Computed values

| Compound | System | Theory | Remark | Result |
|---|---|---|---|---|
| dissociation of adsorbed CH₃CH₂OH into adsorbed CH₃CHOH and H on CO-precovered Rh(111) (9.9 CO per nm²) | 1.01 nm² cell | optB88-vdW//rev-vdW-DF2 | the same calculation in rev-vdW-DF2 missed its lab check on clean surfaces' barriers; the barrier may be too high, as the path starts above the reactants' lowest state; the barrier may be too low, as DFT didn't follow the whole path | activation barrier from the adsorbed reactant 0.63 eV |
| reaction Ru(C2H5)Cp(CO)2* → Ru(CH3CH)Cp(CO)2* + H* on Ru(0001) | - | rev-vdW-DF2 | this method missed its lab check | activation barrier from the adsorbed reactant 0.29 eV; energy of the transition state relative to the gas-phase reactant -2.53 eV |
| cleavage reaction N₂H₄(a) → 2 NH₂(a) on the NH-covered Mo(110) facet (7.1 NH per square nanometre) | 1.12 nm² cell | optB88-vdW//rev-vdW-DF2 | the same calculation in rev-vdW-DF2 missed its lab check on clean surfaces' barriers; the layer has a lower arrangement that the search missed; the search may have missed a lower arrangement of the layer | activation barrier from the adsorbed reactant 0.24 eV; reverse activation barrier from the separately adsorbed products 3.16 eV; energy of the transition state less that on the clean surface, both relative to the gas 0.66 eV |
| surface reaction TiI₃(ads) → TiI₂(ads) + I(ads) on C49-TiSi₂(021) with Si termination (lattice parameters a < c < b) | - | r2SCAN+rVV10//rev-vdW-DF2 | the same calculation in rev-vdW-DF2 missed its lab check | activation barrier from the adsorbed reactant 0.29 eV |
| the reaction CF4* → CF3* + F* on Ir(211) | - | rev-vdW-DF2 | this method missed its lab check; the barrier may be too low, as DFT didn't follow the whole path | activation barrier from the adsorbed reactant 1.62 eV; energy of the transition state relative to the gas-phase reactant 1.44 eV |
| N₂(a) → 2 N(a), NiSi(111), Ni/Si termination | - | r2SCAN+rVV10//rev-vdW-DF2 | the same calculation in rev-vdW-DF2 missed its lab check | activation barrier from the adsorbed reactant 1.10 eV; energy of the transition state relative to the gas-phase reactant 0.69 eV |